Simulation summary

Calculations on the recoil ejection of Cl from the surface of aminated monoclinic HfO2(001), with 3.8 bridging NH2 and 3.8 bridging OH per nm², then modified (added HCl: 0.9 per nm²) (kick along the outward normal to the Cl atom, which has 1 Cl-Hf bond to the surface and lies 0.25 Å below the highest atom, 1.06 nm² cell at 0 K) with r2SCAN molecular dynamics (remark: not checked against measurements) yield an outward E_kin of Cl after escape (estimate for 6.439 eV recoil) of 0.40 eV and an outward E_kin of Cl after escape (estimate for 8.083 eV recoil) of 2.06 eV.